Computed values

amorphous Si3N4 with 4.3 NH2 and 4.3 NH per nm², reaction [C5H7O2]* + HfCl4 → Cl* + [C5H7O2]HfCl3 at a full inhibitor layer of acetylacetone (enol) (bound by Hacac + NH2* → C5H7O2* + NH3; 3.4 per nm²), less one molecule per cell,, 1.16 nm² cell
functional: HSE06-D3(BJ)//r²SCAN+rVV10
remark: not checked against measurements; an unconfirmed saddle; its edge-sharing tetrahedra may be unusually reactive; one patch of a glass that a learned potential made; the slab has a lower form
saddle-point energy relative to the isolated reactants: 0.58 eV
activation energy E_a referenced to the adsorbed state: 2.11 eV

amorphous In-Ga-Zn oxide (In:Ga:Zn = 1:3:6), O atom (bonded to 2 Ga and 1 Zn; 2.86 Å from the defect) at an O vacancy holding two H (charge +2; as one H on metal and a hydroxyl; the missing O was bonded to 1 In, 1 Ga and 1 Zn; nearest metals Ga at 2.1 Å, Zn at 2.5 Å, In at 2.7 Å, Zn at 3.3 Å and Ga at 3.5 Å)
functional: r2SCAN
remark: not checked against measurements; a learned potential made the glass; without the cell's charged background, about 0.2 eV higher per unit of positive charge; with the core hole its sign may differ
initial-state chemical shift of the O 1s binding energy from its mean in the defect-free film: 0.18 eV
initial-state contribution to the O 1s binding energy shift, referenced to the same atom with no defect present: 0.11 eV

Pt (platinum) (Fm-3m, cubic), suspended (111)-oriented film, 0.9 nm in thickness,, 4 atomic layers thick, [1-21] transport direction, T = 300 K
functional: r²SCAN on rescaled PBEsol geometries
remark: not checked against measurements
ballistic electrical conductance per unit transverse length: 21.1 G₀/nm
ballistic conductance per unit cross-sectional area: 1.79 ×10¹⁵ S/m²
ballistic conductance per unit area normalised by its bulk value: 0.871
relative conductivity σ/σ_bulk (constant-τ approximation, same τ for both): 0.776

a-InGaZnO (In:Ga:Zn = 4:2:3), In atom (with a share of the trapped electrons; neighbours O at 2.14, 2.15 and 2.24 Å; nearest metal Zn at 2.52 Å; 1.83 Å from the defect) at an O vacancy holding one H (charge -1; as H on metal; the missing O was bonded to 1 In, 1 Ga and 1 Zn; nearest metals Zn at 1.8 Å, In at 1.8 Å, In at 2.8 Å, In at 2.9 Å and Ga at 3.1 Å)
functional: LAK on r²SCAN geometries
remark: such values missed their lab check, which had only other elements; a learned potential made the glass; metals trap two of the electrons, and in HSE06 such forms are almost never as stable as charge +1
¹¹⁵In NMR quadrupolar coupling parameter C_Q: -465 MHz
asymmetry parameter η of the electric field gradient tensor: 0.33

non-crystalline Ga2O3, O atom (bonded to 3 Ga at 1.85 to 1.99 Å), quenched structure 2, no defects
functional: r2SCAN
remark: such values missed their lab check; a learned potential made the glass
nuclear quadrupole coupling constant C_Q of ¹⁷O: 5.06 MHz
asymmetry parameter η of the electric field gradient tensor: 0.12

a-HfO2 (6.7 OH/nm²), reaction OH* + imidazole → N2C3H3* + H2O, in-plane cell area 1.19 nm²
functional: ωB97M-V//r²SCAN+rVV10
remark: r2SCAN+rVV10 missed its lab check on barriers; one patch of a glass that a learned potential made
activation energy E_a referenced to the adsorbed state: 0.77 eV
saddle-point energy relative to the isolated reactants: -0.86 eV

zinc blende GeSi, N atom occupying a Si lattice site (N_Si), an ordered alloy, charge 0, spin 1/2, about Td symmetry, nucleus: Ge with 4 Si at 2.40 to 2.41 Å, 7.05 Å from the atom with the most spin, mean of 12 alike
functional: r²SCAN on HSE06 geometries
Voronoi atomic spin population ρ: 0.001 electrons

ZrO2 in the tetragonal P42/nmc structure with Sb replacing 6.25% of the cations, charge-balanced by vacancies on 1.56% of the O sites, zero pressure, one Zr30Sb2O63 SQS
functional: r²SCAN+rVV10
remark: this method missed its lab check
energy difference from the polar Pca2_1 phase, E − E(Pca2_1): 3.6 meV per formula unit